Computed values

Within DFT (r2SCAN), the (100) surface of AcZn2VN4 (I-42m) (8.0 Å film) is found to have a conduction band minimum below the vacuum level of 4.39 eV.
Within DFT (LDA), a CaRb2Br4(100) slab (No. 12) (slab thickness = 12.2 Å) is found to have a conduction band minimum below the vacuum level of 2.18 eV.
The (010) surface of Ba2AlSiP (P21/m) (13.0 Å film) was studied in optPBE-vdW, where its conduction band minimum below the vacuum level equals 2.80 eV.
Within r²SCAN+rVV10, an ordered PbS0.5Se0.5(110) slab (No. 141) (slab thickness = 8.5 Å) is found to have a conduction band minimum below the vacuum level of 3.32 eV.
a CaCs2F4(001) slab (No. 139) (slab thickness = 7.4 Å) was studied in DFT (LDA), where its conduction band minimum below the vacuum level equals 0.83 eV.
Within HISS+SOC, a CuYSTe(010) slab (No. 14) (slab thickness = 7.4 Å) is found to have a conduction band minimum below the vacuum level of 3.98 eV.
a Li3SbNi2O6(010) slab (No. 12) (slab thickness = 13.4 Å) was studied in DFT (r2SCAN), where its conduction band minimum below the vacuum level equals 3.52 eV.
an ordered InP0.8As0.2(11-20) slab (No. 166) (slab thickness = 3.9 Å) was studied in HISS (remark: doubtful), where its conduction band minimum below the vacuum level equals 4.49 eV.